compound & space group & case & method & remark & result & experiment \\
\hline
Al3PSbAs & Pmm2 & 1 + 1 superlattice & DFT (LDA) & - & hole mass (harmonic mean over directions) 0.314 m_e & - \\
Pb2 S1 Se1 Sn2 Te2 & Pm & superlattice with 1/1 periodicity & DFT-PBE & doubtful: the gap is so narrow that the bands may be inverted & hole mass (harmonic mean over directions) 0.105 m_e & - \\
Mo1 S2 Se2 W1 & P$\bar{6}$m2 & superlattice with 1/1 periodicity & vdW-DF-cx & - & hole mass (harmonic mean over directions) 0.746 m_e & - \\
wurtzite cadmium(II) telluride & P6$_{3}$mc & - & GLLB-SC & - & hole mass (harmonic mean over directions) 0.226 m_e & CdTe (zincblende, F-43m): hole mass = 0.66 m_e \\
Ag1 In2 Na1 Se4 & I$\bar{4}$ & superlattice with 1/1 periodicity & DFT-r2SCAN & - & hole mass (harmonic mean over directions) 0.412 m_e & - \\
Cd1 Hg1 S2 Se2 Zn2 & P3m1 & superlattice with 2/2 periodicity & SCAN & - & hole mass (harmonic mean over directions) 0.322 m_e & - \\
C2 Ge1 Sn1 & P6$_{3}$mc & - & GLLB-SC & - & hole mass (harmonic mean over directions) 0.291 m_e & - \\
Li2 Na1 Rb1 Se4 & P$\bar{3}$m1 & superlattice with 2/2 periodicity & PBE+D3(BJ) & - & hole mass (harmonic mean over directions) 0.878 m_e & - \\
Ba1 Hf2 O6 Sr1 & Fm$\bar{3}$m & - & DFT-PBE & doubtful & hole mass (harmonic mean over directions) 1.261 m_e & - \\
half-Heusler ZrNiGe & F-43m & - & DFT-PBE & - & hole mass (harmonic mean over directions) 0.613 m_e & - \\
Al3 As2 In1 P2 & Amm2 & superlattice with 3/3 periodicity & DFT-PBEsol & - & hole mass (harmonic mean over directions) 0.257 m_e & - \\
NaAgCl2 & Pmmn & 2 + 2 superlattice & DFT-r2SCAN & doubtful & hole mass (harmonic mean over directions) 1.288 m_e & - \\
K1 Li1 Te1 & P4/nmm & - & DFT-PBEsol & doubtful & hole mass (harmonic mean over directions) 0.609 m_e & - \\
Ga1 N4 Sc1 Y2 & R$\bar{3}$m & - & DFT-PBEsol & - & hole mass (harmonic mean over directions) 0.548 m_e & - \\
Ge2 S1 Se1 & Pmc2$_{1}$ & - & revPBE & - & hole mass (harmonic mean over directions) 0.434 m_e & - \\
Al1 As1 S2 Se2 & P$\bar{4}$ & - & PBE+D3(BJ) & - & hole mass (harmonic mean over directions) 0.638 m_e & - \\
Ga1 N3 Sc2 & Immm & - & DFT-PBE & - & hole mass (harmonic mean over directions) 0.439 m_e & - \\
AlGaN2 & P3m1 & 1 + 1 superlattice & GLLB-SC & - & hole mass (harmonic mean over directions) 0.761 m_e & - \\
Ag2 In1 Te4 Y1 & I$\bar{4}$ & superlattice with 1/1 periodicity & DFT-PBE & doubtful & hole mass (harmonic mean over directions) 1.102 m_e & - \\
chalcopyrite silver selenogallate & - & - & DFT-PBEsol & doubtful: the gap is so narrow that the bands may be inverted & hole mass (harmonic mean over directions) 0.083 m_e & - \\
BaSrTi$_{2}$O$_{6}$ (BST 50/50) & Pmma & superlattice with 2/2 periodicity & DFT-PBE & doubtful & hole mass (harmonic mean over directions) 1.153 m_e & - \\
SiC & P-6m2 & - & GFN1-xTB (tight binding) & doubtful & hole mass (harmonic mean over directions) 1.716 m_e & SiC (α, hexagonal, P63mc): hole mass = 1 m_e \\
Br1 Cs2 I1 & P4/mmm & superlattice with 1/1 periodicity & AM05 & - & hole mass (harmonic mean over directions) 0.869 m_e; shear modulus (Hill average) 6.13 GPa; Young's modulus (Hill average) 15.38 GPa; Poisson's ratio (Hill average) 0.255; longitudinal speed of sound in a polycrystal 2.079 km/s; transverse speed of sound in a polycrystal 1.193 km/s & - \\
PbCl$_{2}$ (plumbous chloride) & P4$_{2}$/mnm & - & LDA (VWN) & - & hole mass (harmonic mean over directions) 1.339 m_e & - \\